Calculated properties

| formula | symmetry | theory | bulk modulus [GPa] |
|---|---|---|---|
| tetragonal YSc₄In₅ | P4/mmm | r²SCAN | 70 |
| orthorhombic CaPtGe₂ | Cmcm | r²SCAN | 98 |
| Li2GeO3 | Cmc21 | r²SCAN | 76 |
| orthorhombic ZrAlSi | Cmcm | r²SCAN | 132 |
| monoclinic C₇H₁₀N₂ | P2₁/c | r2SCAN+rVV10 | 12 |
| orthorhombic P₃N₃Cl₃F₃ | Cmc2₁ | r2SCAN+rVV10 | 11 |
| monoclinic Y₆IrTe₅ | C2/m | r2SCAN+rVV10 | 55 |
| monoclinic Al₃AsSe₃ | Cm | r2SCAN+rVV10 | 47 |
| Sr2LaSi4 | Immm | r²SCAN | 58 |
| rhombohedral La₂Zn₁₂Al₅ | R3̄m | r²SCAN | 84 |
| orthorhombic Ca₂VO₄ | Pbam | r2SCAN+U | 144 |
| Sc6Mg5Sn | Cmmm | r²SCAN | 56 |